{"formula": "ferroelectric orthorhombic HfO2", "case": "complex formed by a F dopant on an O site and a Zr dopant on a Hf site", "xc": "HSE", "binding energy (positive if they attract) (Fermi level at the host's own trapped hole's level) [eV]": 0.00, "binding energy (positive if they attract) (Fermi level at mid-gap) [eV]": 0.00, "binding energy (positive if they attract) (between neutral defects) [eV]": 0.33}
{"formula": "monoclinic ZrO2", "sg": "P21/c", "case": "Si on Zr's site next to interstitial F", "xc": "HSE", "remark": "Si_Zr–F_i can rearrange into a lower defect; F_i can rearrange into a lower defect", "binding energy (positive if they attract) (Fermi level at mid-gap) [eV]": 0.90}
{"formula": "β-Si3N4", "sg": "P63/m", "case": "Ge on Si's site next to O on N's site", "xc": "HSE", "binding energy (positive if they attract) (Fermi level at the valence band's top) [eV]": 0.06, "binding energy (positive if they attract) (Fermi level at mid-gap) [eV]": 0.06}
{"formula": "ordered Hf0.5Zr0.5O2", "sg": "Pc, No. 7", "case": "complex formed by an Al dopant on a Hf site and a Sr dopant on a Hf site, an ordered alloy", "xc": "HSE", "remark": "the host may rearrange around Al_Hf–Sr_Hf(0); the host may rearrange around Al_Hf(+1); the host may rearrange around Sr_Hf(+2)", "binding energy (positive if they attract) (Fermi level at the host's own trapped hole's level) [eV]": 0.45}
{"formula": "corundum (Al2O3)", "case": "complex formed by the O vacancy and H in an interstitial position", "xc": "HSE", "binding energy (positive if they attract) (v_O(+2) + H_i(+1) → v_O–H_i(+3)) [eV]": -0.06, "binding energy (positive if they attract) (v_O(0) + H_i(-1) → v_O–H_i(-1)) [eV]": 0.47, "binding energy (positive if they attract) (v_O(-2) + H_i(-1) → v_O–H_i(-3)) [eV]": 0.63}
{"formula": "diamond-cubic Ge", "sg": "Fd-3m", "case": "interstitial F next to interstitial H", "xc": "HSE", "binding energy (positive if they attract) (Fermi level at the valence band's top) [eV]": 0.63, "binding energy (positive if they attract) (Fermi level at mid-gap) [eV]": 0.87, "binding energy (positive if they attract) (Fermi level at the conduction band's bottom) [eV]": 0.27, "binding energy (positive if they attract) (between neutral defects) [eV]": 1.54}
{"formula": "wurtzite GaN", "case": "complex formed by an In dopant on a Ga site and a Zn dopant on a Ga site", "xc": "HSE", "binding energy (positive if they attract) (In_Ga(0) + Zn_Ga(0) → In_Ga–Zn_Ga(0)) [eV]": 0.04, "binding energy (positive if they attract) (In_Ga(0) + Zn_Ga(-1) → In_Ga–Zn_Ga(-1)) [eV]": -0.01}
{"formula": "4H-SiC", "sg": "P63mc, No. 186", "case": "complex formed by an O dopant on a C site and a S dopant on a C site", "xc": "r²SCAN", "binding energy (positive if they attract) (O_C(0) + S_C(+2) → O_C–S_C(+2)) [eV]": 1.14, "binding energy (positive if they attract) (O_C(0) + S_C(+1) → O_C–S_C(+1)) [eV]": 0.98, "binding energy (positive if they attract) (O_C(0) + S_C(0) → O_C–S_C(0)) [eV]": 0.86}
{"formula": "quartz (SiO2)", "sg": "P3221, No. 154", "case": "complex formed by a C dopant on an O site and K in an interstitial position", "xc": "HSE", "remark": "C_O–K_i(+2) may not be converged", "binding energy (positive if they attract) (C_O(+1) + K_i(+1) → C_O–K_i(+2)) [eV]": 0.20}
{"formula": "beta-Ga2O3", "sg": "C2/m, No. 12", "case": "complex formed by a Hf dopant on a Ga site and an O interstitial", "xc": "PBE0", "binding energy (positive if they attract) (Hf_Ga(+1) + O_i(+1) → Hf_Ga–O_i(+2)) [eV]": -0.18, "binding energy (positive if they attract) (Hf_Ga(+1) + O_i(0) → Hf_Ga–O_i(+1)) [eV]": 0.38, "binding energy (positive if they attract) (Hf_Ga(+1) + O_i(-2) → Hf_Ga–O_i(-1)) [eV]": 2.11}
{"formula": "diamond cubic Si", "sg": "Fd-3m", "case": "B on Si's site next to C on Si's site", "xc": "HSE", "binding energy (positive if they attract) (B_Si(-1) + C_Si(0) → B_Si–C_Si(-1)) [eV]": -0.75}
{"formula": "rutile (TiO2)", "case": "complex formed by a Ga dopant on a Ti site and a Mg dopant on a Ti site", "xc": "HSE", "remark": "sensitive to the host's soft mode; the host may rearrange around Ga_Ti–Mg_Ti(+2)", "binding energy (positive if they attract) (Ga_Ti(+1) + Mg_Ti(0) + h⁺ → Ga_Ti–Mg_Ti(+2)) [eV]": 0.19}